Computed values

1. diamond cubic Si (Fd-3m), Pt on Si's site next to interstitial C, net spin 0 μB at charge 0 and 1 μB at charge -1, in a metastable form at charge 0: HISS (remark: the same atoms are lower as another defect; a lower electronic state was found; such values missed their lab check) reorganisation energy λ for q = 0, starting at the q = -1 equilibrium geometry 0.41 eV, electron–phonon coupling strength (Huang–Rhys factor) in charge state 0, from the geometry of charge state -1 18, effective phonon energy ħΩ in charge state 0, along the 0/-1 configuration coordinate 22 meV, reorganisation energy λ for q = -1, starting at the q = 0 equilibrium geometry 0.48 eV, electron–phonon coupling strength (Huang–Rhys factor) in charge state -1, from the geometry of charge state 0 21, effective phonon energy ħΩ in charge state -1, along the 0/-1 configuration coordinate 23 meV
2. 4H-carborundum, complex formed by C on the Si site and P replacing Si (CSi–PSi), Si(k) and Si(k) sites, total magnetization 1 μ_B (q = 0) and 0 μ_B (q = -1): DFT (r2SCAN) (remark: one charge is never the lowest (negative U); such values missed their lab check) reorganisation energy λ for q = 0, starting at the q = -1 equilibrium geometry 0.79 eV, electron–phonon coupling strength (Huang–Rhys factor) in charge state 0, from the geometry of charge state -1 12, effective phonon energy ħΩ in charge state 0, along the 0/-1 configuration coordinate 60 meV, reorganisation energy λ for q = -1, starting at the q = 0 equilibrium geometry 0.45 eV, electron–phonon coupling strength (Huang–Rhys factor) in charge state -1, from the geometry of charge state 0 7.3, effective phonon energy ħΩ in charge state -1, along the 0/-1 configuration coordinate 56 meV
3. beta-gallium sesquioxide, complex formed by C replacing O and an O-site vacancy (CO–VO), at O sites with 4 Ga neighbors (average 2.01 Å) and 3 Ga neighbors (average 1.87 Å), spin moment 1 μB in the +3 charge state and 0 μB in the +2 charge state: DFT (r2SCAN) (remark: one charge is never the lowest (negative U); the pair isn't bound at some charges; from an extrapolated curve; such values missed their lab check) reorganisation energy λ for q = +3, starting at the q = +2 equilibrium geometry 1.04 eV, electron–phonon coupling strength (Huang–Rhys factor) in charge state +3, from the geometry of charge state +2 26
4. zinc-blende ZnTe, Fe replacing Zn (FeZn), total magnetic moment 4 μB for q = 0 and 3 μB for q = -1: DD-r²SCAN (remark: such values missed their lab check) reorganisation energy λ for q = 0, starting at the q = -1 equilibrium geometry 0.14 eV, electron–phonon coupling strength (Huang–Rhys factor) in charge state 0, from the geometry of charge state -1 8.2, effective phonon energy ħΩ in charge state 0, along the 0/-1 configuration coordinate 15 meV, reorganisation energy λ for q = -1, starting at the q = 0 equilibrium geometry 0.14 eV, electron–phonon coupling strength (Huang–Rhys factor) in charge state -1, from the geometry of charge state 0 8.1, effective phonon energy ħΩ in charge state -1, along the 0/-1 configuration coordinate 16 meV